Simulation summary

Cd₀.₈₇₅Zn₀.₁₂₅Se/Mg₀.₈₇₅Cd₀.₁₂₅Se, coherently strained to (001)-oriented Zn₀.₂₅Cd₀.₇₅Se / HSE06 + spin-orbit coupling / electron barrier from the first layer into the second: 0.988 eV / hole barrier from the first layer into the second: 0.696 eV / calculated first layer's gap: 1.44 eV / calculated second layer's gap: 3.12 eV
GaSb/Al₀.₆₈₇₅In₀.₃₁₂₅As, coherently strained to (110)-oriented In₀.₇₅Al₀.₂₅As / HSE06 + spin-orbit coupling / electron barrier from the first layer into the second: -0.309 eV / hole barrier from the first layer into the second: 1.03 eV / calculated first layer's gap: 0.589 eV / calculated second layer's gap: 1.30 eV